{"compound": "CuGa2SeS3", "space_group": "P1", "method": "r2SCAN", "formation enthalpy [eV atom⁻¹]": -0.60}
{"compound": "Rb₄MnS₄", "space_group": "#137", "method": "HSE06", "calculated band gap [eV]": 0.74}
{"compound": "BaCa(CO₃)₂", "space_group": "#11", "method": "r2SCAN", "C11 [GPa]": 131, "C12 [GPa]": 31.9, "C13 [GPa]": 35.8, "C22 [GPa]": 147, "C23 [GPa]": 55.9, "C33 [GPa]": 74.1}
{"compound": "Tl₂NpI₂Cl₄", "space_group": "#139", "method": "r2SCAN+U", "main component V_zz of the EFG tensor at Tl [×10²¹ V/m²]": 10.2, "η_Q(Tl)": 0.00, "main component V_zz of the EFG tensor at I [×10²¹ V/m²]": 4.05, "η_Q(I)": 0.00, "absolute value of the nuclear quadrupole coupling constant of iodine [MHz]": 67.4, "highest-frequency I NQR line [MHz]": 20.2}
{"compound": "Sr₂MgPt₄In₃", "space_group": "#115", "method": "r2SCAN", "interband contribution to ε_2 at 3 eV": 7.7, "interband contribution to ε_2 at 5 eV": 4.6}
{"compound": "MAB phase Mn₂AlB₂", "space_group": "#65", "method": "r2SCAN", "Mn 3d PDOS per atom integrated over occupied states": 5.9, "band center ε_3d − E_F of occupied Mn states [eV]": -2.53, "Al 3p PDOS per atom integrated over occupied states": 2.2, "band center ε_3p − E_F of occupied Al states [eV]": -4.42, "B 2p PDOS per atom integrated over occupied states": 2.7, "band center ε_2p − E_F of occupied B states [eV]": -5.40}
{"compound": "La3Pd2B2N3", "space_group": "I4/mmm", "method": "r2SCAN", "La 5d PDOS per atom integrated over occupied states": 1.6, "band center ε_5d − E_F of occupied La states [eV]": -2.96, "La 4f PDOS per atom integrated over occupied states": 0.2, "band center ε_4f − E_F of occupied La states [eV]": -2.67, "Pd 4d PDOS per atom integrated over occupied states": 9.1, "band center ε_4d − E_F of occupied Pd states [eV]": -3.96}
{"compound": "Pb₂(BO₃)F", "space_group": "#176", "method": "r2SCAN", "∂E_g/∂p [meV/GPa]": -14.7, "calculated V(dE_g/dV) [eV]": 0.48, "calculated volume deformation potential of the minimum direct band gap [eV]": 0.48, "bulk modulus [GPa]": 32.7}
{"compound": "C₉H₄ClErN₂O₈", "space_group": "#2", "method": "r2SCAN+rVV10 shifted to the HSE06 gap", "remark": "4f levels left out", "direct absorption edge (α = 1 μm⁻¹) [eV]": 3.89, "calculated optical absorption onset relative to E_g [eV]": 0.00, "direct absorption edge (α = 10 μm⁻¹) [eV]": 3.92, "direct absorption coefficient at 589 nm [per μm]": 0.00, "ideal solar cell efficiency for a 0.5 μm thick absorber with direct absorption only [%]": 0.1}
{"compound": "C₁₃H₇Cl₂N₂O₂", "space_group": "#2", "method": "HSE06", "calculated band gap [eV]": 2.10}
{"compound": "LaMg₁₁Rh", "space_group": "#12", "method": "r2SCAN", "volume [Å3/atom]": 22.6}
{"compound": "Cs3K2IrO6", "space_group": "C2/m", "method": "r2SCAN", "mean Cs Bader volume [Å^3]": 31.3, "mean K Bader volume [Å^3]": 19.3, "mean Ir Bader volume [Å^3]": 10.6, "mean O Bader volume [Å^3]": 15.1}
{"compound": "MgNiPdGa", "space_group": "#216", "method": "r2SCAN", "density of electronic states at ε_F [per eV per atom]": 0.48}
{"compound": "GdCu3(OH)6Cl3", "space_group": "P-3m1", "method": "r2SCAN", "shortest O–H bond length [angstrom]": 0.98, "shortest Cu–O bond length [angstrom]": 1.97, "shortest H–Cl bond length [angstrom]": 2.33, "shortest Gd–O bond length [angstrom]": 2.40}
{"compound": "BaLaMnNbO₆", "space_group": "#1", "method": "r2SCAN+U", "formation enthalpy [eV atom⁻¹]": -3.17}
{"compound": "C7H7BO3", "space_group": "Cc", "method": "HSE06", "calculated direct gap E_g^dir [eV]": 3.74, "calculated fundamental gap including spin–orbit effects [eV]": 3.71}
{"compound": "Y2Mg3Zn3", "space_group": "R3m", "method": "r2SCAN", "formation enthalpy [eV atom⁻¹]": -0.29}
{"compound": "YMg₁₆Al₁₂", "space_group": "#217", "method": "r2SCAN", "Y 4d PDOS per atom integrated over occupied states": 2.5, "band center ε_4d − E_F of occupied Y states [eV]": -2.48, "Al 3p PDOS per atom integrated over occupied states": 3.0, "band center ε_3p − E_F of occupied Al states [eV]": -3.22}
{"compound": "HgC₄N₂H₄Cl₂", "space_group": "#74", "method": "HSE06", "calculated direct gap E_g^dir [eV]": 3.57, "calculated fundamental gap including spin–orbit effects [eV]": 3.39, "calculated lowest direct energy gap with spin–orbit effects [eV]": 3.54}
{"compound": "Y2InSbO7", "space_group": "Imma", "method": "r2SCAN", "electron effective mass m* [m_e]": 0.39}
{"compound": "MgCo₂Ga₂", "space_group": "#127", "method": "r2SCAN", "density of electronic states at ε_F [per eV per atom]": 0.31}
{"compound": "Ti₃NiZn₂", "space_group": "#123", "method": "r2SCAN", "interband contribution to ε_2 at 3 eV": 15, "interband contribution to ε_2 at 5 eV": 7.5}
{"compound": "Pd₂Au₈Sn", "space_group": "#12", "method": "r2SCAN", "4d-projected local density of states at the Fermi level per eV per palladium atom": 0.40, "5d-projected local density of states at the Fermi level per eV per gold atom": 0.10, "5s-projected local density of states at the Fermi level per eV per tin atom": 0.16, "5p-projected local density of states at the Fermi level per eV per tin atom": 0.45}
{"compound": "Ba₇Ga₄Sb₉", "space_group": "#59", "method": "r2SCAN+rVV10", "remark": "metallic, and in good metals electrons carry most of the heat", "B/G ratio": 2.10, "speed of sound (longitudinal) [km s⁻¹]": 3.20, "transverse sound velocity [km s⁻¹]": 1.73, "average sound speed v_avg [km s⁻¹]": 1.93, "characteristic Debye temperature Θ [K]": 175, "minimal lattice thermal conductivity (k_min) [W m⁻¹ K⁻¹]": 0.35}
{"compound": "FePt₁₂Cu₃", "space_group": "#123", "method": "r2SCAN", "density of states at the Fermi energy including spin-orbit interaction [per eV per atom]": 0.90, "binding energy per atom relative to free atoms (SOC included) [eV atom⁻¹]": 5.04}
{"compound": "ScMgRh₂", "space_group": "#123", "method": "r2SCAN", "resistivity–mean free path product along the worst axis [×10⁻¹⁶ Ω m²]": 12.5}
{"compound": "SrAl2Si2O8", "space_group": "C2/c", "method": "r2SCAN", "C44 [GPa]": 23.4, "C55 [GPa]": 47.0, "C66 [GPa]": 13.8, "C15 [GPa]": 15.5, "C25 [GPa]": -15.8, "C35 [GPa]": -0.6}
{"compound": "Nb4MoMn", "space_group": "P4/mmm", "method": "r2SCAN", "interband contribution to ε_2 at 0.5 eV": 71, "interband contribution to ε_2 at 0.75 eV": 41, "interband contribution to ε_2 at 1 eV": 39, "interband contribution to ε_2 at 1.25 eV": 43, "interband contribution to ε_2 at 1.5 eV": 36, "interband contribution to ε_2 at 2 eV": 33}
{"compound": "Sc₂MgIr₄In", "space_group": "#123", "method": "r2SCAN", "400–700 nm absorption cross section per volume of a sphere in water in the small-particle limit [μm²/μm³]": 19, "700–1350 nm absorption cross section per volume of a sphere in water in the small-particle limit [μm²/μm³]": 4.3}
{"compound": "Ba₄AsS₂", "space_group": "#63", "method": "r2SCAN+rVV10", "volume scaling exponent of the magnetic moment": 0.34, "bulk modulus [GPa]": 34.0}
{"compound": "Tl₂OsBr₂Cl₄", "space_group": "#12", "method": "r2SCAN+rVV10", "volume [Å3/atom]": 26.7}
{"compound": "C₇H₃NF₂", "space_group": "#2", "method": "r2SCAN+rVV10 shifted to the HSE06 gap", "direct absorption edge (α = 1 μm⁻¹) [eV]": 4.58, "calculated optical absorption onset relative to E_g [eV]": 0.10, "direct absorption edge (α = 10 μm⁻¹) [eV]": 4.61, "direct absorption coefficient at 589 nm [per μm]": 0.00, "ideal solar cell efficiency for a 0.5 μm thick absorber with direct absorption only [%]": 0.0}